Calculations on HgNa2SiSSe3 in Cm (fixed Ag2HgSiSSe3 cell) with r2SCANh yield a calculated smallest direct gap of 2.186 eV and a median energy of the optical transitions of 6.500 eV. With DFT-HSE06, we obtain for vysotskite (PdS) in P42/m (+2.4% uniaxial strain along [100], other dimensions held) a calculated smallest direct gap of 1.058 eV, an energy relative to the unstrained cell of 5.256 meV/atom and a uniaxial stress, positive in tension of 4.167 GPa. In the lab, unstrained PdS (P42/m) shows a band gap of 1.6 eV. Calculations on Ge7Se6Te in C2/m with DFT-HSE06 yield a calculated smallest direct gap of 0.262 eV. Calculations on pyrochlore Bi2Sn2O7 in Fd-3m (+2% biaxial strain in the (110) plane) with DFT-r2SCAN yield a calculated smallest direct gap of 3.348 eV. Calculations on CuCdAlTe3 in Cm with DFT-HSE06 yield a calculated smallest direct gap of 1.466 eV and a hole mass (harmonic mean over directions) of 0.286 m_e. With DFT-r2SCAN, we obtain for Sb7O5F11 in C2 (pressurized to 2.5 GPa) a calculated smallest direct gap of 4.117 eV. Calculations on RbBaCl3 in R-3 (on the lattice of RbPbCl3) with GW (G0W0@r2SCAN) yield a calculated smallest direct gap of 8.236 eV. With GLLB-SC, we obtain for tetragonal strontium molybdate (pressurized to 12 GPa) a calculated smallest direct gap of 6.083 eV. Calculations on Ga2MgSiN4 in I-42m with mBJ yield a calculated smallest direct gap of 4.190 eV. Calculations on potassium gold phosphide (KAu2P) in I-42d (+1.5% (001) biaxial strain, out-of-plane dimension fixed) with DFT-HSE06 (remark: doubtful) yield a calculated smallest direct gap of 1.643 eV, a hole mass (harmonic mean over directions) of 0.425 m_e, an energy relative to the unstrained cell of 2.274 meV/atom and a mean in-plane stress, positive in tension of 0.768 GPa. Calculations on C4F6 in R-3m (pressurized to 6 GPa) with r2SCAN+D3(BJ) yield a calculated smallest direct gap of 6.288 eV. With non-SCC DFTB+LJ (tight binding), we obtain for C26H28N4O2 in P21/c (at 0.5 GPa) a calculated smallest direct gap of 1.969 eV.